- carbon-doped oxide (SiCOH) with one CH3 per Si (amorphous Si22C22O33H66 model), reaction Si-CH3 + HBr → Si-Br + CH4 of one molecule with one Si-CH3 bond, scission of one 1.84 Å bond chosen for its low-lying transition state, with 3 O and 1 C around the attacked silicon and 3 H and 1 Si around the leaving carbon, whose other bonds lie 111°, 111° and 112° from it: r2SCAN+rVV10 (remark: the glass is a bond-switching model) calculated electronic gap of the cell at k = 0 before the gas molecule enters 5.89 eV, calculated E_g(Γ) of the cell in the reactant complex 5.96 eV, calculated Γ-point band gap of the cell at the transition state 4.21 eV, calculated Γ–Γ gap of the periodic cell in the product configuration 5.92 eV
- inward hopping of Cl at the Ti (0001) facet, 1.9 Cl atoms per nm², from the lowest-energy adsorption site to the lowest-energy subsurface site at depth ≤ 2.15 Å: rev-vdW-DF2 (remark: not checked against measurements; magnetic, but relaxed without spin) E_a (overall, without ZPE) 3.21 eV, ZPE correction to E_a 0 eV, frequency factor at 300 °C 1.7e+12 s⁻¹
- CoSi2 (Fm-3m), Fe migration by the vacancy mechanism, on Co's site, paired with a vacancy of Co: r²SCAN net Bader charge of the Fe atom in the transition state -0.81 e, magnetic moment of Fe at the transition state 0 μB, V_rel (saddle point) 3.3 Å^3, nearest iron-silicon distance at the transition state 2.24 Å, nearest iron-cobalt distance at the transition state 2.76 Å
- near-interfacial O atom occupying one C site in a stack of SiO2 on the polar planes of 4H-SiC, z = 3.6 Å on the 4H-SiC side of interface 2 (C-face (000-1) 4H-SiC against SiO2), bonded to 4 Si atoms: HSE (remark: one site in one model; a metastable level; this method missed its lab check) thermodynamic transition level ε(+2/+1) relative to the 4H-SiC valence band maximum 1.60 eV, (+2/+1) level below E_C of 4H-SiC 1.54 eV, Fermi level above the amorphous SiO2 VBM at which charge states +2 and +1 have equal formation energy 4.00 eV, E_c − E(+2/+1), amorphous SiO2 3.47 eV, thermodynamic transition level ε(+1/0) relative to the 4H-SiC valence band maximum 1.35 eV, (+1/0) level below E_C of 4H-SiC 1.78 eV
- 4H-SiC (P63mc), F on C's site next to vanadium (V, which isn't a vacancy) on Si's site, 4H polytype, charge 0, spin 1, on the hexagonal site of Si and the quasi-cubic site of C, about Cs symmetry, nucleus: Si with 4 C at 1.85 to 1.91 Å, 3.07 Å from the atom with the most spin, mean of 2 alike: PBEsol on HSE06 geometries atomic spin population (Voronoi partitioning) 0.013 electrons
- an Al vacancy near the interface of SiO2 on the polar faces of Al0.25Ga0.75N, 5.8 Å into the Al0.25Ga0.75N from interface 1, the metal face, (0001), of Al0.25Ga0.75N against SiO2, at a site bonded to 4 N: HSE (remark: one site in one model; a metastable level; the defect moves or rebonds away from this site; not converged with the cell's size; a broken-symmetry spin state; this method missed its lab check) +2/+1 CTL relative to the Al0.25Ga0.75N VBM 1.45 eV, E_CBM(Al0.25Ga0.75N) − ε(+2/+1) 2.27 eV, Fermi level above the amorphous SiO2 VBM at which charge states +2 and +1 have equal formation energy 2.34 eV, E_c − E(+2/+1), amorphous SiO2 5.13 eV
- Mo3Al (Pm-3n), structure type Cr3Si, shear plane (001), shear direction [010], other σ_ij = 0: RPBE shear stress (true) at 21% applied shear strain 18.0 GPa, shear stress (true) at 24.5% applied shear strain 19.7 GPa, shear stress (true) at 28% applied shear strain 20.9 GPa, shear stress (true) at 31.5% applied shear strain 21.4 GPa, shear stress (true) at 35% applied shear strain 21.3 GPa, shear stress (true) at 38.5% applied shear strain 20.6 GPa
- HfZrO4 (Pc), V_O-Si_Hf, polar orthorhombic phase, Hf and Zr in alternate (001) planes, charge +1, spin 1/2, on the O site with 2 Hf and 2 Zr at a mean 2.19 Å, about C1 symmetry, nucleus: Hf with 7 O at 2.07 to 2.26 Å, 3.77 Å from the atom with the most spin: DD-PBE0 on HSE06 geometries (remark: hardly checked against measurements for such a metal; this charge is never the stable one; the isotropic part lacks core polarization) Hf-177 isotropic HFCC 12.2 MHz, ¹⁷⁷Hf anisotropic hyperfine parameter b (A∥ = a + 2b) 0.52 MHz
- polar orthorhombic (Pca21) Hf0.5Zr0.5O2 with Sr on 3.12% of the cation sites and compensating vacancies on 1.56% of the O sites, clamped to the polar phase's (001) plane at -1% biaxial strain, in its own lowest orientation, one quasi-random Zr16Hf15SrO63 cell: r2SCAN+rVV10 effective number of nearest neighbors of O 3.4, mean O bond length 2.129 Å
- clean Pd(111) surface, F atom (bonded to 3 Pd of the surface; one of 2 alike) of reacted XeF2 (split into Xe (on Pd) and 2 × F (on Pd)), coverage 0.95 × 10¹⁴ cm⁻²: r2SCAN+rVV10 (remark: other products may be lower) closest F–Pd contact distance to the surface 2.19 Å, longest F–Pd bond length to the surface 2.29 Å, z − z(top heavy atom of the adsorbate-free surface) 1.5 Å
- surface step H2* → 2 H* over the Si-terminated (112) facet of the tetragonal polymorph of WSi2 carrying 7.2 F per nm², simulation cell of 1.24 nm² in the surface plane: optB88-vdW//rev-vdW-DF2 (remark: the same calculation in rev-vdW-DF2 missed its lab check on clean surfaces' barriers; the surface itself rearranges; may include a further rebuilding of the surface) barrier height from the adsorbed reactant to the transition state 1.12 eV, reverse activation barrier from the separately adsorbed products 1.52 eV, energy of the activated complex relative to the reactant in the gas phase 1.00 eV, ΔΔE_TS (covered − clean, each vs. gas phase) 0.36 eV
- hydrogenated amorphous silicon, with 10% H (modelled as H12Si108), reaction Si-Si + H2S → Si-SH + H-Si of one molecule with one Si-Si bond, at one 2.39 Å bond picked for a low transition state, with the attacked Si bonded to 4 Si, and the leaving Si to 4 Si at angles of 94°, 120° and 124° to the bond: rev-vdW-DF2 on r2SCAN+rVV10 geometries (remark: barely checked against measurements; a learned potential made the glass; other bonds change too; some cells of the glass have a lower form; probably about 0.2 eV too low, to judge by coupled cluster on molecules) TS energy (relative to the isolated molecule and bare glass) 0.69 eV